Calculated properties

[DFT (r2SCAN)] stack of monoclinic HfO2(001) between TiN(111) electrodes, IF1 (remark: one small model of the interface): areal density of Ti-Hf bonds from electrode to oxide = 2.5 per nm², mean length of Ti-Hf bonds from electrode to oxide = 3.03 Å, areal density of Ti-O bonds from electrode to oxide = 20.1 per nm², mean length of Ti-O bonds from electrode to oxide = 2.19 Å